Q: What does DD-PBE0 on HSE06 geometries give for S_C in cubic C (carbon) (#227) (charge +1, spin 1/2, about C3v symmetry, nucleus: C with 4 C at 1.54 to 1.56 Å, 2.83 Å from the atom with the most spin, mean of 3 alike)?
A: The isotropic ¹³C hyperfine coupling a is 12.6 MHz, the axial ¹³C hyperfine coupling b (A∥ = a + 2b) is 0.89 MHz and the net spin on the atom (in its Voronoi cell) is 0.006 electrons.

Q: What does HSE06 hybrid DFT give for the (C_Si + O_C) complex in beta-silicon carbide (3C polytype, charge +1, spin 1/2, about C3v symmetry, nucleus: C with 1 C at 1.56 Å and 3 Si at 1.92 to 1.94 Å, 1.56 Å from the atom with the most spin, mean of 3 alike)?
A: The isotropic ¹³C hyperfine coupling a is -16.5 MHz, the axial ¹³C hyperfine coupling b (A∥ = a + 2b) is 1.31 MHz, the net spin on the atom (in its Voronoi cell) is 0.013 electrons, the net s spin on the atom (in its PAW sphere) is -0.003 electrons and the net p spin on the atom (in its PAW sphere) is -0.008 electrons.